Simulation summary

r2SCAN+rVV10 predicts that the reaction Ta-O + HCl → Ta-Cl + H-O of one molecule with one Ta-O bond in amorphous Ta2O5 (at one 2.01 Å bond picked for a low transition state, with the attacked Ta bonded to 5 O, and the leaving O to 3 Ta at angles of 100° and 141° to the bond, with the molecule beside it, before it reacts) (remark: a learned potential made the glass) has an interatomic distance from the attacked Ta center to the leaving-group O of 2.01 Å, a distance between the attacked Ta and the Cl of the molecule of 3.04 Å, a Cl(molecule)–H(transferred) distance of 1.30 Å and a r(leaving O···transferred H) of 2.38 Å.
r2SCAN gives RuSi (Pm-3m) (in biaxial tension in (100), equal strains in the plane, free along its normal) (remark: past the first instability in r2SCAN) a minimum Ru–Si distance at maximum stress among atoms that are neighbors in the unstrained crystal of 2.72 Å and a length of the longest original Ru–Si bond at the stress maximum of 2.72 Å.
r2SCAN gives O on P's site next to Si on In's site in zinc-blende InP (F-43m) (charge 0, Cs symmetry, local vibrational mode: the 6th highest of 8, in a phonon gap) (remark: its lab check passed, but had no case like this) a harmonic ¹⁶O → ¹⁸O isotope shift for the defect O atom of -3.3 cm⁻¹ and a ²⁸Si→³⁰Si isotope shift of the harmonic frequency for the defect's Si atom of -0.8 cm⁻¹.
transition-state theory with Eckart tunneling on ωB97M-V//ωB97X-D3(BJ) predicts that the gas-phase reaction SiHI(CH3)2 + HI → SiHI2CH3 + CH4 (remark: this method missed its lab check on rates) has a log10 of the high-pressure-limit rate constant (cm³ molecule⁻¹ s⁻¹) at 100 °C of -35.9, a log10 of the high-pressure-limit rate constant (cm³ molecule⁻¹ s⁻¹) at 200 °C of -31.1, a log10 of the high-pressure-limit rate constant (cm³ molecule⁻¹ s⁻¹) at 300 °C of -28.0 and a log10 of the high-pressure-limit rate constant (cm³ molecule⁻¹ s⁻¹) at 400 °C of -25.8.
rev-vdW-DF2 gives the band of the O-H stretch of OH bonded to Hf and Zr (one mode per cell) at the reacting site after the step O-H* + ZrCl4 → O-ZrCl3* + HCl on hydroxylated (-111) surface of monoclinic HfO2 with 2.3 terminal OH/nm² and 2.3 bridging OH/nm² (cell covering 1.3 square nanometres) (remark: not checked against measurements; the product may have lower forms) an IR intensity per cell with the field normal to the surface of 0.8 km/mol.
rev-vdW-DF2 predicts that gaseous FeC4H9N2O2S in the saturated vapor over solid Fe2(StBu)2(NO)4 (molecular crystal, sp. gr. C2/m, Z(primitive) = 1) (remark: this method missed its lab check on differences between like compounds; melting and decomposition are ignored; this method overstates metal-organics' vapor pressures, on average over tenfold; this functional's sublimation energies depend on the pseudopotentials) has an amount fraction at the temperature at which the equilibrium vapour pressure is 1 Torr of 2.9e-16.
transition-state theory on rev-vdW-DF2//r2SCAN+rVV10 gives the reaction H2O(g) → OH* + H* (dissociative adsorption; OH goes to the Ga atom and H to the As atom) at two bonded surface atoms (bare Ga and bare As) on clean GaAs(111)A-2×2 (1.66 nm² cell) (remark: r2SCAN+rVV10 missed its lab check on barriers) a log10(rate/s⁻¹) per free site from the gas at 1 Torr, 400 °C of -3.3, a log10(rate/s⁻¹) per free site from the gas at 1 Torr, 550 °C of -2.1, a log10(rate/s⁻¹) per free site from the gas at 1 Torr, 700 °C of -1.3, a lg(k/s⁻¹), adsorbed state → TS, at 400 °C of 4.0, a lg(k/s⁻¹), adsorbed state → TS, at 550 °C of 5.5 and a lg(k/s⁻¹), adsorbed state → TS, at 700 °C of 6.5.
optB88-vdW//rev-vdW-DF2 predicts that N(CH3)2-precovered (3.9 nm⁻²), Si-terminated TaSi2(10-12) with adsorbed TaCl5 (1.53 nm² of surface per periodic cell) (remark: the same calculation in rev-vdW-DF2 missed its lab check on clean surfaces) has an adsorption energy E_ads (negative = bound) of -0.89 eV.
r2SCAN+rVV10 predicts that the band of the scissor of SiH2 bonded to Cl and Ge (one mode per cell) at the reacting site after the step SiH2Cl2(g) → SiH2Cl* + Cl* (at two bonded surface atoms (bare Si and bare Ge)) on otherwise H-covered Si(110) (1.3 nm² cell) (remark: the product may have lower forms) has a harmonic wavenumber of 929 cm⁻¹ and a harmonic vibrational frequency upon H-to-D isotopic substitution of 670 cm⁻¹.
DD-RSH-CAM gives a palladium dopant on an aluminum site in monoclinic ordered Ga0.125Al0.875N (Cm) (ordered-alloy cell, site 2a, N coordination number 4, mean interatomic distance to these N atoms 1.90 Å) (remark: less sure for a partly filled d or f shell) a (-2/-1) defect level above the top of the valence band of 4.06 eV, a (-2/-1) defect level below the bottom of the conduction band of 1.93 eV, a (-3/-2) defect level above the top of the valence band of 5.14 eV and a (-3/-2) defect level below the bottom of the conduction band of 0.85 eV.
HSE06 (relaxed in HSE06) + transition-state theory with r2SCAN prefactors gives H_i in a-In-Ga-Zn-O (In:Ga:Zn = 1:2:1) (structure 5, 171 atoms per cell) (remark: a learned potential made the glass; the activation energy is too high, to judge by measurements; the highest saddle's energy is only estimated) a log D (base 10, D in cm²/s) at 100 °C with EF pinned at the CBM and trapping in the -1 charge state of -16.1, a log D (base 10, D in cm²/s) at 200 °C with EF pinned at the CBM and trapping in the -1 charge state of -13.0, a log D (base 10, D in cm²/s) at 300 °C with EF pinned at the CBM and trapping in the -1 charge state of -11.0 and a log D (base 10, D in cm²/s) at 400 °C with EF pinned at the CBM and trapping in the -1 charge state of -9.6.
HSE06 on r2SCAN+rVV10 geometries predicts that tetragonal P42/nmc ZrO2 co-doped with La on 6.25% of cation sites and F on 3.12% of anion sites (fully relaxed, single Zr30La2O62F2 SQS) (remark: the same calculation in r2SCAN+rVV10 missed its lab check) has an energy relative to the polar orthorhombic Pca2_1 phase of 22.6 meV per formula unit.
r2SCAN on HSE06 geometries predicts that a sulfur dopant on an oxygen site next to fluorine at an interstitial site in alpha-quartz O2Si (charge 0, spin 1/2, about C1 symmetry, nucleus: S with 1 Si at 2.09 Å, part of the defect and with the most spin) has a ³³S NQCC of -38.1 MHz and a net unpaired spin inside the atomic Voronoi polyhedron of 0.811 electrons.
harmonic transition-state theory on optB88-vdW//rev-vdW-DF2 predicts that CH3CH2CH2CH* → CH3CH2CH2C* + H* on Al/Cu-terminated η2-CuAl(001) (axes b < c < a) (remark: the same calculation in rev-vdW-DF2 missed its lab check on barriers) has a log₁₀ of the forward rate constant kf (s⁻¹) at 200 °C of -3.9, a log₁₀ of the forward rate constant kf (s⁻¹) at 300 °C of -0.9, a log₁₀ of the forward rate constant kf (s⁻¹) at 400 °C of 1.2 and a log10 of the backward rate constant in site⁻¹ s⁻¹ at 300 °C and unit coverages of 2.7.
HSE06 predicts that fluorine interstitial defect in a-In-Ga-O, In/Ga = 3/1 (mean over 3 sites with 2 In + 1 Ga around the defect's anion) (remark: a learned potential made the glass; not checked against measurements; a lower hop is often missed; one hop doesn't show how mobile it is) has a minimum single-hop activation energy for F migration, q = -1 of 0.72 eV.
LAK on r2SCAN geometries predicts that a Zn atom (bonded to 4 O; 3.11 Å from the defect) at an O vacancy holding one H (charge +1; as H on metal; the missing O was bonded to 4 In; nearest metals In at 2.1 Å, In at 2.3 Å, In at 2.3 Å, In at 2.5 Å and In at 3.1 Å) in amorphous InGaZnO_x (In/Ga/Zn molar ratio 3/1/1) (remark: such values missed their lab check; a learned potential made the glass) has a ⁶⁷Zn quadrupolar coupling constant C_Q of 15.0 MHz.